K3Rb3H4Br2 (C2) by r²SCAN (remark: doubtful) → harmonic average of the effective mass of holes over crystal directions 3.222 m_0
Si4H8N2S2 (No. 15) by GLLB-SC (remark: doubtful) → harmonic average of the effective mass of holes over crystal directions 5.334 m_0
LuYO3 (No. 62), -1.5% (100) biaxial strain by GGA-PBEsol → harmonic average of the effective mass of holes over crystal directions 0.970 m_0, energy relative to the unstrained structure 5.191 meV per atom, average in-plane normal stress (+ tensile, − compressive) -4.010 GPa
SnMgPbS3 (No. 156) by MS0 → harmonic average of the effective mass of holes over crystal directions 0.227 m_0
B2S2O9 (No. 5), +1% (001) biaxial strain by rev-vdW-DF2 → harmonic average of the effective mass of holes over crystal directions 2.728 m_0, energy relative to the unstrained structure 0.810 meV per atom, average in-plane normal stress (+ tensile, − compressive) 1.643 GPa
CdHgZn6Te8 (Cm), +1.5% uniaxial strain along [010] by r²SCAN → harmonic average of the effective mass of holes over crystal directions 0.276 m_0, energy relative to the unstrained structure 1.125 meV per atom, σ_uniaxial (tensile > 0) 0.815 GPa
HgPbSrO2Cl2 (No. 8) by r²SCAN → harmonic average of the effective mass of holes over crystal directions 2.240 m_0, modulus of rigidity (Hill average) 15.96 GPa, isotropic Young's modulus in the Voigt–Reuss–Hill (VRH) scheme 42.60 GPa, ν_VRH 0.334, polycrystalline P-wave velocity 3.157 km/s
C20H20S2 (No. 2), 2 GPa by rMGGAC (remark: doubtful) → harmonic average of the effective mass of holes over crystal directions 2.078 m_0
Be7HgS5Se3 (No. 156) by r²SCAN → harmonic average of the effective mass of holes over crystal directions 0.745 m_0, median photon energy hν for optical transitions 7.236 eV
ilmenite zinc metastannate, [0001] axis strained uniaxially by -1% by LDA → harmonic average of the effective mass of holes over crystal directions 2.123 m_0
beta-lead(II) oxide by GLLB-SC → harmonic average of the effective mass of holes over crystal directions 5.880 m_0
C12H8AgN5O3 (No. 5) by GGA-PBEsol → harmonic average of the effective mass of holes over crystal directions 3.712 m_0